Computed values

1. amorphous In2O3, In atom (bonded to 6 O; 3.50 Å from the defect) at an O vacancy (charge 0; the missing O was bonded to 3 In; nearest metals In at 1.8 Å, In at 2.0 Å, In at 2.6 Å, In at 3.5 Å and In at 3.8 Å): HSE06 on r²SCAN geometries (remark: such values missed their lab check, which had only other elements; a learned potential made the glass; the structure isn't a minimum in HSE06) ¹¹⁵In NMR quadrupolar coupling parameter C_Q -200 MHz
2. a-InGaZnO (In:Ga:Zn = 10:1:1), In atom (bonded to 5 O; 3.63 Å from the defect) at an O vacancy holding one H (charge -1; as H on metal; the missing O was bonded to 4 In; nearest metals In at 2.0 Å, In at 2.0 Å, In at 2.5 Å, In at 2.5 Å and Zn at 3.4 Å): r2SCAN (remark: such values missed their lab check, which had only other elements; a learned potential made the glass; it may ionize in a larger cell; metals trap two of the electrons, and in HSE06 such forms are almost never as stable as charge +1) ¹¹⁵In NMR quadrupolar coupling parameter C_Q 102 MHz, asymmetry parameter of the nuclear quadrupole interaction 0.76